First-principles data

compound & space group & case & method & result \\
\hline
Ba2 Bi2 Ca1 & P-3m1, No. 164 & - & PET-OMAD-S (machine-learned potential) & elastic constant C$_{44}$ 12.60 GPa; maximum phonon frequency at Γ (simulation cell) 120.8 cm^-1; E$_{mix}$ (ref. Ba$_{3}$Bi$_{2}$ and Ca$_{3}$Bi$_{2}$, both P-3m1) 44.51 meV per atom; VRH Poisson's ratio 0.324; polycrystalline longitudinal sound velocity 2.566 km/s; polycrystalline shear wave velocity 1.310 km/s \\
Ni1 Rh1 Sr1 & Imma, No. 74 & with the lattice vectors of CaRhNi & r²SCAN & average distance from each atom to its closest neighbor 2.698 Å; average distance from the Sr site to its 16 nearest neighbors 3.063 Å \\
N2 P1 Sn1 Zr4 & P-6m2, No. 187 & - & vdW-DF3-opt1 & E$_{f}$ -1.49 eV per atom \\
Bi2 Cs1 F7 & Cmmm, No. 65 & - & r²SCAN & hole eff. mass (directional harmonic avg.) 0.820 m0 \\
Ru2AgCu3 & Amm2 & at 6 GPa & BEEF-vdW & atomic volume 13.6 Å³/atom \\
rock salt TaC & Fm-3m, No. 225 & (110) biaxial strain, ε = -1.5% & r²SCAN & average DOS within approximately ±0.2 eV of the Fermi level 0.293 states/eV per atom; average v$_{F}$ 10.05 10⁵ m/s; total energy per atom referenced to zero strain 10.53 meV per atom; mean in-plane stress (negative in compression) -10.66 GPa \\
Ge2 Hf1 O8 Si1 & I-4m2, No. 119 & - & GGA-PBEsol & bulk modulus K 194 GPa \\
Hf3 O8 Sr2 & C2/m, No. 12 & - & GW (G0W0 from HSE06) & calculated minimum direct band gap 6.815 eV \\